Computed values

We ran r2SCAN+rVV10 on a 5-atom Re cluster on Si(111), with one CH3 on each top Si atom (lowest form found, unreacted with the surface) (remark: this method missed its lab check; may include a change of the surface itself; rests on an intact structure that is metastable against reacting with the surface) and found that its ΔE for detaching one adatom to infinite separation on the surface is 4.85 eV. We ran HISS on N_i in c-In2O3 (net spin 0 μB at charge +3 and 1 μB at charge +2) (remark: this method missed its lab check) and found that its (3+/2+) defect level above the top of the valence band is 1.33 eV and its (3+/2+) defect level below the bottom of the conduction band is 2.21 eV. When Mn_2 adsorbed on bare NiSi(010) in the Pnma setting with b as the shortest cell edge (lowest form found, including any reaction with the surface) is calculated with r2SCAN+rVV10 (remark: this method missed its lab check; may include a change of the surface itself; it reacts with the surface, and a lower structure may well be missing; the thin slab distorts; the surface is metastable, as it has a lower form), the binding energy per atom relative to isolated adatoms (positive = bound) is -0.03 eV and the mean adsorption energy per atom relative to free atoms (positive = exothermic) is 3.90 eV. When the aqueous cleavage of the Si-O bond of SiF3-OSiH3 (a cluster model of SiO2) by OH⁻ (1 further explicit water, etchant at 1 mol/L, associative path) is calculated with LC-ωPBE-D3(BJ)/SMD//B3LYP-D4 (remark: this method missed its lab check; with so few waters the barrier may be far off), the ΔG‡ at 25 °C (maximum rise in G from the reactants or any prior minimum) is 89.8 kJ mol⁻¹ and the per-bond log10 TST rate (rate in s⁻¹) for 1 M etchant at T = 25 °C is -2.9. When Mn6 cluster on freestanding monolayer MoS2 with one in 16 top S atoms missing (lowest form found, unreacted with the surface) is calculated with PBEsol (remark: the same calculation in r2SCAN+rVV10 missed its lab check; each separated part has a vacancy of its own; rests on an intact structure that is metastable against reacting with the surface; the program warned about an electronic state; a cluster changed between flat and heaped in this method; its magnetic state differs between methods; the flat form isn't level), the ΔE for detaching one adatom to infinite separation on the surface is -0.74 eV and the ΔE of fission into supported clusters of size 3 and 3 is 0.56 eV. When Sb-site-doped GaSb (F-43m) with 2.7×10²⁰ C atoms per cm³ (1.56% of that sublattice) (periodic array of neutral dopants, at the undoped r2SCAN+rVV10 lattice, no spin-orbit coupling) is calculated with LAK on r2SCAN geometries (remark: not checked against measurements), the doping-induced energy shift of the bottom level of the split CB edge manifold is -0.306 eV, the spectral weight of the lowest CBM-derived level is 46 %, the shift of the second-lowest split CBM level upon doping is 0.100 eV and the spectral weight of the second-lowest CBM-derived level is 43 %. When the band of the symmetric C-H stretch of CH3 bonded to C (2 modes per cell) at the reacting site after the step O-H* + Ru(EtCp)(dmpd) → O-Ru(dmpd)* + EtCpH (dmpd = 2,4-dimethylpentadienyl) on α-cristobalite SiO2(101) with a single-silanol density of 4.9 nm⁻² (1.6 nm² cell) is calculated with r2SCAN+rVV10 (remark: not checked against measurements; the product may have lower forms), the infrared band strength per cell for out-of-plane polarisation is 11 km/mol. When a vacant O site with 2 N occupying 2 adjacent O sites, near the amorphous HfO2/amorphous InGa3Zn2O8 interface (0.7 Å into the amorphous InGa3Zn2O8 from interface 1) is calculated with HISS (remark: one site in one model; a metastable level in HSE06; the glass itself may hold the carrier; involves a charge at which two N have bonded as N2 or its anion; the defect moves or rebonds away from this site; a nearby site is lower; a lower state of another sort isn't counted; includes a wider rearrangement of the stack; the same calculation in HSE06 missed its lab check), the E(+6/+5) − E_V, with E_V of amorphous InGa3Zn2O8 is 3.38 eV. When MgZnO2 (Pmc2₁) with 3.12% Cl substitution for O (1.3×10²¹ cm⁻³) (ordered alloy, periodic array of neutral dopants, site beside 2 Mg and 2 Zn, at the undoped r2SCAN lattice, site symmetry m, no spin-orbit coupling) is calculated with TASK on r2SCAN geometries (remark: the same calculation in HSE06 missed its lab check; another form is close in energy, and other methods may prefer it), the computed electron-induced band gap change in the pristine host (jellium model, equal carrier density) is -0.095 eV, the absorption-edge blueshift for the pristine host with as many added electrons and a uniform compensating background is 0.948 eV, the m*_opt (undoped host + jellium, same electron concentration) is 0.512 m_0 and the unscreened plasma frequency of the undoped host with the same number of electrons in a jellium background is 1.89 eV. When a zero-bias MIM junction of FE Hf0.5Zr0.5O2(001) (Pca2_1) with Ag(111) on both sides (8 cation planes thick, ordered alloy, fcc Ag strained to fit the film, abrupt single-domain model, polarization counted from cubic fluorite) is calculated with r2SCAN+rVV10 (remark: the same calculation in HSE06 missed its lab check), the Schottky barrier for electrons Φ_Bn (P toward the contact) is 2.29 eV. We ran HSE06 on r2SCAN geometries on an H atom (of a hydroxyl; nearest O at 1.011 and 1.47 Å; its O has Ga at 1.99 Å (which has 5 O), Ga at 2.04 Å (5 O), Ga at 2.04 Å (5 O)) at interstitial H (charge -1; as a hydroxyl; nearest metals Ga at 2.4 Å, Ga at 2.5 Å, Ga at 2.6 Å, Ga at 2.6 Å and Ga at 2.9 Å) in amorphous Ga2O3 (remark: such values missed their lab check, which had only other elements; a learned potential made the glass; metals trap two of the electrons; includes a lasting rearrangement of the glass) and found that its ²H QCC (C_Q) is 0.163 MHz and its electric-field-gradient (EFG) asymmetry η is 0.09. When an O atom (bonded to C, and to Hf of the surface; accepting an H bond from O) of intact adsorbed hexafluoroacetylacetone (enol) on aminated monoclinic HfO2(001), with 3.8 bridging NH2 and 3.8 bridging OH per nm² (coverage 0.95 per nm²) is calculated with HSE06 ΔSCF on r2SCAN+rVV10 geometries (remark: its lab check passed, but had no case like this; the surface is metastable, as it has a lower form; at best metastable, as a reacted form is lower; a bond of the surface opens), the O 1s binding energy (referenced to the vacuum level of the adsorbate-free surface, calibrated to one measured line) is 535.40 eV and the O 1s core-level shift with respect to the substrate line is 0.70 eV. We ran r2SCAN+rVV10 on a short-circuited TiN(111)/Hf0.5Zr0.5O2(001)/TiN(111) capacitor with a polar Pca2_1 film and Ti-terminated electrodes (8 cation planes thick, ordered alloy, rock-salt TiN strained to fit the film, single domain, polarization counted from cubic fluorite, with Ga in place of all the outermost cations and 1/2 O removed for each outermost cation at its top interface, polarized toward the top interface) (remark: not checked against measurements) and found that its mean cation–anion relative polar displacement along the plane normal in the bulk is 0.29 Å. When the recoil ejection of W from the surface of clean W(110) + 7.1 O/nm² (kick along the outward normal to the W atom, which has 10 W-W and 2 W-O bonds to the surface and lies 1.15 Å below the highest atom, 0.85 nm² cell at 0 K) is calculated with r2SCAN molecular dynamics (remark: this method missed its lab check on differences between elements' cohesive energies; the free atom's calculated spin isn't the real one's; it probably has to squeeze past another atom; from the kinematics of one elastic head-on hit from behind, so not a sputtering threshold), the lowest helium ion kinetic energy that can impart the threshold recoil is 162 eV, the lowest neon ion kinetic energy that can impart the threshold recoil is 38.0 eV, the lowest argon ion kinetic energy that can impart the threshold recoil is 23.1 eV, the lowest krypton ion kinetic energy that can impart the threshold recoil is 15.7 eV, the lowest xenon ion kinetic energy that can impart the threshold recoil is 13.9 eV and the electron beam energy at the knock-on threshold is 681 keV. We ran rev-vdW-DF2 on the reaction Zr(CH3)* + H* → Zr* + CH4* on Al-terminated D023-ZrAl3(110) (remark: the saddle is only one stage's, and another may be higher; DFT didn't follow the whole path) and found that its length of the breaking Zr-C bond in the transition state is 2.29 Å, its C-H separation at the saddle point for the nascent bond is 1.58 Å, its absolute value of the transition-state imaginary frequency, frozen slab is 1021 cm-1, its transition-state net Bader charge of the adsorbate is 0.31 e and its ΔZPE‡ (forward) is 0.03 eV. We ran rev-vdW-DF2 on RuF5/Al-terminated RuAl(100) with an F precoverage of 11.2 nm⁻² (1.07 nm² cell) (remark: the surface itself rearranges; the layer rearranges into a higher form than its reference, and a lower one may exist) and found that its Bader net charge Q_ads is -2.65 e, its ΔΦ (after minus before adsorption) is 0.44 eV and its wavenumber of the stiffest harmonic adsorbate mode is 600 cm-1.